Q: What does HSE06 give for Na2CoO3 (space group #36)?
A: The mean AM spin splitting at the HSE06 level is 0.036 eV.

Task: estimate the r2SCAN+U result for K3Cu2O5 (space group #65).
Answer: V/N 18.3 Å3/atom

Task: estimate the r2SCAN+rVV10 result for AgNiPS4 (space group #1).
Answer: maximum on-site magnetic moment 1.40 μB, saturation magnetization 0.00 T, unsigned degree of spin polarisation at E_F 0.00 % and min(E_non-FM) − E_FM -48 meV per magnetic atom

Task: estimate the r²SCAN result for Co4GeSi (space group #156).
Answer: magnetic moment 0.75 μB/atom

Task: estimate the PBEsol+DMFT at 600 K with a fixed double counting, paramagnetic result for Na2LiMnAs2 (space group #72).
Answer: E_g (DMFT, paramagnetic) 0.0 eV, largest DMFT instantaneous on-site magnetic moment (z component) 3.70 μB and long-lived local magnetic moment (DMFT) 3.51 μB

Q: What does HSE06 give for In(NO3)3 (space group #167)?
A: The computed minimum direct band gap is 5.30 eV, the D_calc is 2.16 g/cm3 and the E_compound − E_competing phases is -31 meV per atom.

Task: estimate the r²SCAN result for Nb7C2 (space group #12).
Answer: formation energy -0.30 eV per atom

Task: estimate the r²SCAN result for FeGa2Al (space group Pmn21).
Answer: computed energy gap 0.63 eV

Q: What does r²SCAN give for the beta′-AuZn (211) surface?
A: The specific surface energy is 0.93 J m⁻².

Task: estimate the r²SCAN result for CrAu5 (space group #164).
Answer: maximum on-site magnetic moment 3.90 μB, saturation magnetization 0.51 T, unsigned degree of spin polarisation at E_F 24 % and min(E_non-FM) − E_FM 46.1 meV per magnetic atom

Task: estimate the r²SCAN result for M-YNbO4.
Answer: magnetic moment 0.00 μB/atom

Task: estimate the r²SCAN result for GaAsSe (space group #55).
Answer: D_calc 4.80 g/cm3, E_compound − E_competing phases -5 meV per atom and crystal binding energy relative to isolated atoms 3.24 eV per atom